First-principles data

Mo(110), with half a layer of O in threefold hollows (2×1), surface Mo atom (bonded to 2 O and 10 Mo, and to C of the adsorbate; 1.1 Å below the adsorbate-free surface's top heavy atom) beside intact adsorbed CF2, coverage 0.89 per nm² by r²SCAN ΔSCF on r²SCAN+rVV10 geometries (remark: its lab check passed, but had no case like this) => EB(Mo 3d5/2) (EF = 0, calibrated to one experimental line) 228.10 eV, Mo 3d5/2 chemical shift referenced to the substrate's own Mo 3d5/2 line 0.20 eV, initial-state Mo 3d5/2 chemical shift referenced to the substrate signal 0.21 eV, Mo 3d5/2 final-state shift vs. the substrate line -0.01 eV